Calculated properties

H2 adsorbed on Rh(111) precovered with 7.9 H per nm² (1.01 nm² cell) was studied in rev-vdW-DF2, where its net Bader charge on the adsorbate equals 0.03 e, its work function change on adsorption equals -0.20 eV and its highest harmonic wavenumber of the adsorbate equals 2383 cm-1.
Within rev-vdW-DF2, cyclo[C(CHCH)CHCHCHCH] adsorbed on Ru(0001) is found to have a net Bader charge on the adsorbate of -0.75 e, a work function change on adsorption (one adsorbate per 1.02 nm²) of -0.94 eV and a highest harmonic wavenumber of the adsorbate of 3104 cm-1.